| Crystal | Symmetry | System | Functional | Remark | Result |
|---|---|---|---|---|---|
| Ge3Si | R3m | - | HSE06 | doubtful: it includes the strain energy of another functional's geometry | formation enthalpy 0.01 eV/atom |
| monoclinic RbGaCl3 | C2/m | - | LDA | doubtful: it includes the strain energy of another functional's geometry | formation enthalpy -1.61 eV/atom |
| orthorhombic TaNb2Ag6In3 | Cmmm | - | PET-OMAD-S (machine-learned potential) | doubtful: the cell isn't fully relaxed | formation enthalpy 0.15 eV/atom |
| monoclinic Ca2CdI5Br | Cm | - | HSE06+D3(BJ) | doubtful | electron effective mass m* 0.57 mₑ |
| trigonal NiAuPb2 | P-3m1 | (10-10) in-plane biaxial strain of -3.6%, no out-of-plane cell relaxation | SCAN | - | DOS within ~0.2 eV of EF 0.483 states/eV per atom; average Fermi velocity 7.811 10⁵ m/s |
| rhombohedral CdGa4P4Se | R3m | - | PBEsol | - | bulk elastic modulus 77 GPa |
| tetragonal CaZnGa3 | I-4m2 | - | LDA | - | V/N 18.1 Å³/atom |
| orthorhombic ZrMoS4 | Pmmn | [100] axis strained uniaxially by +3.6% | optB88-vdW | - | V/N 20.4 Å³/atom |
| FrRbK2OCl2 | I4mm | - | SCAN+rVV10 | - | formation enthalpy -1.81 eV/atom |
| cubic Dy2CuAu | Fm-3m | +4.5% shear deformation between [110] and [001] | WC | - | total magnetic moment per atom 2.37 μB per atom |
| rhombohedral SrSb2Sc2O7 | R32 | - | PBEsol | - | harmonic average of the effective mass of holes over crystal directions 1.625 mₑ; shear modulus (VRH average) 13.39 GPa; aggregate Young's modulus Y (VRH) 36.24 GPa; second-order elastic constant C11 91.62 GPa; second-order elastic constant C12 56.21 GPa |
| rhombohedral TlPF6 | R-3m | (0001) in-plane biaxial strain of +1.6%, no out-of-plane cell relaxation | r²SCAN | - | minimum optical phonon frequency ω_min at the Γ point (imaginary modes negative) -26.53 cm⁻¹; mean electronic dielectric constant ε∞ 2.180; long-wavelength refractive index n∞ averaged over polarisation directions 1.477 |
| orthorhombic Hf2InB2 | Cmmm | fixed Ti2InB2 cell | r2SCAN-L | - | DOS within ~0.2 eV of EF 0.277 states/eV per atom |
| YAlO3 | Pnma | -1.2% uniaxial strain along [100] | rMS-RPBEl | - | theoretical minimum direct band gap 6.002 eV |
| tetragonal SrCo2Ge2 | I4/mmm | - | PBEsol | - | minimum optical phonon frequency ω_min at the Γ point (imaginary modes negative) 143.6 cm⁻¹ |
| rhombohedral VB2 | R-3m | - | r²SCAN | - | second-order elastic constant C13 89.19 GPa; second-order elastic constant C33 752.9 GPa; second-order elastic constant C44 234.7 GPa; Hill-averaged Poisson ratio 0.200; longitudinal sound speed in the polycrystalline material 10.43 km/s; polycrystalline shear wave velocity 6.388 km/s |